{"compound": "PaGaBr₆", "space_group": "C2/m", "method": "HSE06", "calculated Eg [eV]": 2.36}
{"compound": "MnBaF₄", "space_group": "I4₁/amd", "method": "HSE06", "calculated Eg [eV]": 5.14}
{"compound": "BaNi2P2", "space_group": "Fddd", "expt.": "BaNi2P2 (122 type, I4/mmm): band gap = 0 eV (a metal, no gap)", "method": "HSE06", "calculated Eg [eV]": 0.00}
{"compound": "YS₂", "space_group": "Pnma", "method": "r2SCAN", "calculated Eg [eV]": 0.56}